Calculated properties

a-InGaZnO4 (low density, 4.75 g/cc), O atom (bonded to 1 In and 2 Ga; 3.45 Å from the defect) at interstitial H (charge -1; as H on metal; nearest metals Ga at 1.7 Å, Zn at 1.8 Å, Ga at 3.1 Å, In at 3.4 Å and In at 3.5 Å) by LAK on r2SCAN geometries (remark: such values missed their lab check; a learned potential made the glass; usually not the lowest form at this charge) => nuclear quadrupole coupling constant C_Q of ¹⁷O 4.42 MHz